Simulation summary

compound & space group & theory & crystal density [g/cm^3] & formation energy ΔE$_{cp}$ relative to the most competing phases [meV atom⁻¹] & energy of cohesion [eV atom⁻¹] & electronic density of states at the Fermi level N(E$_{F}$) [per eV per atom] \\
\hline
NbTi$_{2}$Zr$_{2}$Sr$_{5}$N$_{10}$ & #75 & r2SCAN+rVV10 & 5.06 & 42 & 5.88 & 0.09 \\